Computed values

monoclinic In₂GaAl₃Sb₆ in Pm, Ge incorporated on the Sb sublattice (site 4 of 6), 1 out of 24 / r2SCAN+rVV10 (remark: doubtful) / substitution energy 0.82 eV
gallium monoarsenide, Mo incorporated on the Ga sublattice, 1 out of 16 / LDA / total spin moment per cell 1.035 μ_B / largest single-site spin moment (m_max) 0.730 μ_B
YFeGe in I4/mmm, (100) surface, 6.0 Å film / HSE06 (remark: doubtful: it includes the strain energy of another functional's geometry) / specific surface energy 1.43 J/m^2
tetragonal FeZrAs₂ in P4/nmm, neutral antisite As on the Fe sublattice, 32-site supercell / BEEF-vdW / electronic DOS in a window of about ±0.4 eV centered on the Fermi energy 0.661 states/eV per atom
Pb5SnS6 in P2/m, (110) surface, 10.8 Å film / PBEsol / ionization potential (IP) 4.61 eV
Ti in R-3m / r²SCAN / a-axis length 2.926 Å / unit-cell parameter c 21.07 Å / density ρ 4.578 g cm⁻³ / mean NN distance 2.875 Å / closest atom–atom distance 2.875 Å [measured: Ti (α, hcp, P63/mmc): density 4.507 g/cm³]
orthorhombic CdHg₂SeTe₂ in Cmc2₁, (0 1 0) surface, 11.7 Å slab / r²SCAN / mean NN distance 2.698 Å / distance between the top and bottom atomic planes of the slab 9.682 Å / closest atom–atom distance 2.552 Å
CaSnSeS in I-4m2 / PBEsol+D3(BJ) / volume 24.0 A^3/atom
hexagonal V₄AlC₂P in P-6m2 / LDA / electronic DOS in a window of about ±0.2 eV centered on the Fermi energy 0.471 states/eV per atom
orthorhombic LaScCu₄ in Cmmm, Fe incorporated on the Cu sublattice, 1 out of 16 / r²SCAN / substitution energy 1.06 eV
cubic ScAuZnIn in F-43m, (1 1 0) surface, 9.4 Å slab / optB88-vdW (remark: doubtful: it includes the strain energy of another functional's geometry) / specific surface energy 0.97 J/m^2
Ti4WRu3 in P4/mmm, (110) surface, 10.8 Å film / PBEsol / electron work function 4.56 eV
monoclinic In₅AlAs₂Sb₄ in Pm, neutral antisite Sb on the In sublattice (site 3 of 5), 24-site supercell / r²SCAN / average outward breathing displacement of the defect's nearest neighbours 0.108 Å / largest displacement of a host atom 0.262 Å
HfSn2S2Se4, neutral Se vacancy (next to 2 Hf and 1 Sn) in a sheet, 27-atom cell / HISS / calculated widest band gap in the vicinity of the Fermi level 1.355 eV / calculated occupied-unoccupied gap 1.355 eV
monoclinic YTiSi₂O₇ in C2, neutral interstitial Ti, 33-site supercell / HSE06 / calculated widest band gap in the vicinity of the Fermi level 3.569 eV / calculated occupied-unoccupied gap 0.132 eV / total spin moment per cell 5 μ_B / largest single-site spin moment (m_max) 1.166 μ_B
trigonal BaSr₂FeSn₂O₉ in P-3m1 / MS-PBEl / electronic DOS in a window of about ±0.4 eV centered on the Fermi energy 0.165 states/eV per atom / spin polarization near the Fermi level -20.66 % / largest single-site spin moment (m_max) 2.543 μ_B
orthorhombic Cu₄Pd₂AuSn in Amm2 / LDA (remark: doubtful: it includes the strain energy of another functional's geometry) / energy of mixing ΔE_mix (reference states: Cu₆AuSn and Pd₆AuSn, both in space group P-6m2) -64.97 meV per atom
Au4As4SeS3 in P1 / HSE06+D3 (remark: doubtful: the cell and its end members may not have kept one structure) / energy of mixing ΔE_mix (reference states: AuAsS and AuAsSe, both in space group Pca21) 1.090 meV per atom
orthorhombic CoSn₄ in Ccce, (1 1 0) surface, 5.4 Å slab / HSEsol / calculated band-gap energy 0.00 eV
orthorhombic TaAlB in Cmcm / LDA (remark: doubtful: it includes the strain energy of another functional's geometry) / formation energy per atom -0.53 eV per atom
tetragonal Co₄Pt₃ in I4/mmm / PBEsol / bulk modulus K 255 GPa
triclinic Au₁₃Cu₂ in P-1 / HSE06 / calculated band-gap energy 0.00 eV
monoclinic Ni₂AuAgSn₄ in C2/m, (0 1 0) surface, 4.1 Å slab / r2SCAN+rVV10 (remark: doubtful) / electronic DOS in a window of about ±0.2 eV centered on the Fermi energy 0.517 states/eV per atom
monoclinic NaAgV₂O₄F₄ in P2/c, Zr incorporated on the vanadium sublattice, 1 out of 8 / PBEsol / total spin moment per cell 1 μ_B / largest single-site spin moment (m_max) 0.221 μ_B
UIr2 in Fd-3m, Y substituting for U, 1 in 8 / SevenNet-0 (machine-learned potential) / substitution energy -0.68 eV
orthorhombic AuAgCu₂ in Pmmm, (1 1 0) surface, 8.8 Å slab / r²SCAN / specific surface energy 1.15 J/m^2
orthorhombic tungsten diarsenide in Cmc2₁, (1 1 0) surface, 12.6 Å slab / PBEsol / electronic DOS in a window of about ±0.2 eV centered on the Fermi energy 0.427 states/eV per atom
Y3Rh4In7 in P-1, neutral Y-on-Rh antisite (9-fold site), 28-atom cell / TASK / electronic DOS in a window of about ±0.4 eV centered on the Fermi energy 0.442 states/eV per atom
monoclinic LaAlGeO₅ in C2/c / OFR2 / formation energy per atom -2.78 eV per atom
Ni3Zn in Pm-3m / PBEsol / volume 10.9 A^3/atom
Y3In3TiS8 in R-3m, neutral H interstitial, 30-atom cell, from the pure elements / MACE-MPA-0 (machine-learned potential) / defect formation energy 0.64 eV
orthorhombic magnesium carbodiimide in Pnma / HSE06 / a-axis length 10.84 Å / b 3.270 Å / unit-cell parameter c 4.793 Å